With r²SCAN, we obtain for substitutional V on the Si site at the Si-core 30° Shockley partial in SiC (F-43m) (Burgers vector 1/6⟨112⟩, line along ⟨110⟩, glide plane (111), core structure: glide set, with its core atoms paired along the line, one defect per 12.3 Å of line) (remark: this method missed its lab check in Si) a binding energy to the dislocation (positive if they attract, Fermi level 0.49 eV above the valence band) of 0.46 eV and a binding energy to the dislocation (positive if they attract, Fermi level 1.72 eV above the valence band) of 0.66 eV.